Computed values

## Mg2Pd2Sn in R-3m
r²SCAN results
density: 7.28 g cm⁻³
energy above the convex hull of competing phases: 55 meV/atom
crystal binding energy relative to isolated atoms: 3.54 eV/atom
DOS(EF): 0.32 per eV per atom

## Lu2O12P3Rb3 in C2/c
r²SCAN results
ε_inf: 2.70
min. optical phonon freq. (Γ point): 26 cm⁻¹
highest Γ-point phonon frequency including LO–TO splitting: 1145 cm⁻¹

## GaN2P in Cc
AMSET (r2SCAN's bands fitted to HSE06's, with spin-orbit coupling) results
μh (p = 10¹⁹ cm⁻³, 300 K, AMSET): 73 cm²/(V s)
hole POP scattering rate at 300 K (undoped crystal): 20.6 per ps
POP share of the total hole scattering rate at 300 K (pure crystal): 90 %

## CsIn5Te8 in C2/m
r2SCAN+rVV10 results
formation enthalpy: -0.5 eV/atom

## I2Pb in Pnnm
r2SCAN, of the electrons alone results
optical anisotropy Δn: 0.037
optical index n: 2.450
measured: I2Pb (P-3m1): refractive index 2.7

## Li7Mo2NiO10 in P-1
r²SCAN results
cell volume per atom: 9 Å³/atom

## C4CuN3 in Ima2
r²SCAN results
r2SCAN electronic dielectric constant: 3.90

## IrScY in Pnma
r²SCAN results
cell volume per atom: 22 Å³/atom

## LiNSr in P42/mmc
DD-r2SCANH with spin-orbit coupling results
computed electronic band gap: 1.6 eV

## COY2 in R-3m
r²SCAN results
net spin moment: 0.0 μB per atom

## GeLi2Tl in Fm-3m
r²SCAN results
bandwidth of hyperbolic dispersion: 0.00 eV
C* (CIE L*C*h): 1
color coordinate L*: 94
a*: 0.00
yellowness (b*): 1
lowest plasma energy ħω_p over all polarisations: 7.79 eV

## MnNi3O4 in C2/m
a learned potential, at 300 K with vibrations, on a structure that the potential relaxed and DFT didn't results
finite-temperature volume V at 300 K (MLIP, vibrations included): 9.56 Å³/atom

## chalcopyrite BCuS2, carriers: electrons
PBEsol, with HSE06's band energies results
acoustic-phonon resistivity share ρac/ρ for electrons (nearest 5%): 30 %
n-type density-of-states effective mass from HSE06 bands: 0.43 m_0

## CrFeO3 in R-3
r2SCAN+U results
density: 5.21 g cm⁻³
measured: CrFeO3 (R-3c): density 5 g/cm³

## Br5MgMn in P1
r2SCAN+rVV10 results
formation enthalpy: -1.2 eV/atom

## GeNa2O3 in Cmc21
HSE06 results
computed lowest direct bandgap: 5.14 eV